Calculated properties

Pt2RuZr [P4/mmm, no. 123]
functional: r2SCAN
plasma frequency: 5.12 eV
rms Fermi velocity: 5.06 ×10⁵ m/s
resistivity times mean free path: 10.2 ×10⁻¹⁶ Ω m²
lowest plasma frequency: 4.77 eV
highest plasma frequency: 5.76 eV
resistivity times mean free path along best axis: 8.13 ×10⁻¹⁶ Ω m²

Cu3O2(BO3) [P21/c]
functional: r2SCAN shifted to the HSE06 gap
refractive index at 589 nm (at 23° from a): 1.87
refractive index at 589 nm (along b): 1.63
refractive index at 589 nm (at 20° from c): 3.16